Computed values

Task: estimate the r2SCAN+U+rVV10 result for V2KBr6 (C2/m).
Answer: elastic modulus c44 9.5 GPa, elastic modulus c55 10.1 GPa, elastic modulus c66 13.7 GPa, elastic modulus c15 5.3 GPa, elastic modulus c25 -4.5 GPa and elastic modulus c35 -0.5 GPa

Q: What does r2SCAN+rVV10 give for Cd3Tl2Cl8 (C2/m)?
A: The splitting of the top two valence bands is 0.07 eV.

Task: estimate the DFT-r2SCAN result for HfNbMn4 (F-43m).
Answer: EFG Vzz (Hf) -3.11 ×10²¹ V/m², EFG asymmetry parameter η at the Hf site 0.73, abs(CQ) for Hf 254 MHz, highest-frequency Hf NQR line 51.3 MHz, EFG Vzz (Nb) -4.53 ×10²¹ V/m² and EFG asymmetry parameter η at the Nb site 0.68

Q: What does DFT-r2SCAN give for Au2AgMg3 (P-3m1)?
A: The reflectivity at 450 nm is 85 %, the reflectivity at 550 nm is 85 %, the reflectivity at 633 nm is 82 % and the reflectivity at 650 nm is 81 %.

Q: What does DFT-r2SCAN give for AlIn2Ba (Cmcm)?
A: The bulk resistivity times mean free path along the axis where the product is largest is 43.2 ×10⁻¹⁶ Ω m².

Q: What does DFT-r2SCAN give for FeLaC (C2/m)?
A: The EFG Vzz (C) is -1.73 ×10²¹ V/m² and the EFG asymmetry parameter η at the C site is 0.34.

Task: estimate the DFT-r2SCAN result for PtCoV6 (Pm-3).
Answer: elastic modulus c11 424 GPa, elastic modulus c12 122 GPa and elastic modulus c44 94.6 GPa

Q: What does DFT-HSE06 give for Mg2Na2IO6 (C2/m)?
A: The theoretical band gap is 0.73 eV.

Experiment gives PbS (Fm-3m) a formation enthalpy of -100.4 kJ/mol (298 K).
Task: estimate the r2SCAN+rVV10 result for PbS (P21/m).
Answer: formation enthalpy -0.57 eV/atom

Q: What does DFT-r2SCAN give for the 121Sb Mössbauer spectrum of CuSbS (Pnma)?
A: The chemical isomer shift of antimony with respect to InSb is -1.99 mm/s, the quadrupole coupling eQV_zz at the Sb site is -11.08 mm/s, the EFG Vzz (Sb) is 25.3 ×10²¹ V/m² and the EFG asymmetry parameter η at the Sb site is 0.67.

Task: estimate the r2SCAN+rVV10 result for C28H24N2O2S (C2).
Answer: me* along b 1.4 m_0, electron effective mass along a direction 9° from [001] 10 m_0 and me* at 9° from the (100) plane normal 30 m_0

Task: estimate the r2SCAN+rVV10 result for Y6GeTe5 (C2/m).
Answer: unscreened Drude plasma frequency ħω_p 3.59 eV, unscreened plasma energy (minimum over polarisation directions) 3.41 eV, lowest bulk plasmon energy 15.87 eV, αs (opaque sample) 58 %, daylight transmittance of a 10 nm film 59 % and energy width ΔE of the hyperbolic window 0.00 eV

Task: estimate the DFT-r2SCAN result for In2Rh2Mg7 (Immm).
Answer: DOS at the Fermi level 0.33 per eV per atom

Q: What does DFT-r2SCAN give for SrGe2O5 (P-1)?
A: The effective mass of electrons at an angle of 23° to the crystallographic b axis is 0.34 m_0, the electron m* at 15° relative to the a–b plane normal is 0.34 m_0 and the me* at 23° from the (100) plane normal is 0.39 m_0.

Q: What does DFT-r2SCAN give for Tm5Ir2 (C2/c)?
A: The shear elastic modulus is 27.2 GPa, the Young modulus is 73.2 GPa, the Poisson's ratio (μ) is 0.35, the density is 11.8 g/cm3, the bulk modulus B is 79.1 GPa and the A^U is 0.61.

Q: What does DFT-r2SCAN give for In8IrY2 (P4/mmm)?
A: The Im ε_inter at ħω = 3 eV is 11 and the Im ε_inter at ħω = 5 eV is 7.0.

Q: What does DFT-r2SCAN give for Be17Hf2 (R-3m)?
A: The DOS at the Fermi level is 0.16 per eV per atom.

Q: What does r2SCAN+rVV10 give for C15H12BrClN2O3 (Cc)?
A: The EFG Vzz (Br) is 76.4 ×10²¹ V/m², the EFG asymmetry parameter η at the Br site is 0.09, the abs(CQ) for Br is 570 MHz, the highest-frequency Br NQR line is 285 MHz, the EFG Vzz (Cl) is 35.8 ×10²¹ V/m² and the EFG asymmetry parameter η at the Cl site is 0.05.

Q: What does DFT-r2SCAN give for Y2Co2Te (P63/mmc)?
A: The elastic modulus c11 is 135 GPa, the elastic modulus c12 is 55.4 GPa, the elastic modulus c13 is 53.4 GPa, the elastic modulus c33 is 152 GPa and the elastic modulus c44 is 44.6 GPa.

Task: estimate the DFT-r2SCAN result for Mg0.5Zn0.5SiO3 orthopyroxene.
Answer: formation enthalpy -2.77 eV/atom

Task: estimate the DFT-r2SCAN result for Ti5InSe2S6 (C2/m).
Answer: DOS at the Fermi level 0.37 per eV per atom

Task: estimate the DFT-r2SCAN result for IrNi2Hf5 (I4/mcm).
Answer: volume 18.1 Å3/atom

Task: estimate the r2SCAN+rVV10 result for C13H10BrF3N2O2 (P-1).
Answer: hole mass mh at 5° off the b-axis 2.1 m_0, hole effective mass mh* at 6° from the (100) normal 20 m_0 and effective mass of holes at 3° to the c-axis 42 m_0

Task: estimate the DFT-HSE06 result for LiPd4HgP (P4/mmm).
Answer: theoretical band gap 0.00 eV

Task: estimate the r2SCAN+rVV10 result for PaICl6 (P-1).
Answer: hole mass mh at 10° off the b-axis 2.8 m_0, hole mass mh at 10 degrees from [1−11] 5.1 m_0 and hole mass mh at 16 degrees from [10−1] 14 m_0

Task: estimate the DFT-r2SCAN result for AuCuPd2 (R3m).
Answer: ε1 at 633 nm -11 and imaginary relative permittivity (2nk) at 633 nm 19

Task: estimate the DFT-r2SCAN result for Pd12FeSc3 (P4/mmm).
Answer: EFG Vzz (Fe) -1.03 ×10²¹ V/m² and EFG asymmetry parameter η at the Fe site 0.00

Q: What does DFT-r2SCAN give for Lu5Pt3 (P63/mcm)?
A: The Im ε_inter at ħω = 3 eV is 8.2 and the Im ε_inter at ħω = 5 eV is 7.6.

Task: estimate the r2SCAN+U result for MgV2O10P2 (P21/c).
Answer: elastic modulus c44 72.3 GPa, elastic modulus c55 52.8 GPa, elastic modulus c66 66.5 GPa, elastic modulus c15 -17.9 GPa, elastic modulus c25 -2.3 GPa and elastic modulus c35 -1.7 GPa

Task: estimate the r2SCAN+U shifted to the HSE06 gap result for FeZnRb2Cs4O5 (Cm).
Answer: theoretical blueshift of the absorption onset from the bandgap 0.22 eV, energy at which direct absorption first reaches 10 per micrometre 3.56 eV, absorption coefficient at 589 nm from direct transitions 0.00 per μm and ideal solar cell efficiency for a 0.5 μm thick absorber with direct absorption only 8.6 %

Q: What does r2SCAN+U give for K2AgCoF6 (Immm)?
A: The formation enthalpy is -2.37 eV/atom.

Task: estimate the r2SCAN+rVV10 result for Ba7Sb3O2 (I4/mmm).
Answer: formation enthalpy -1.81 eV/atom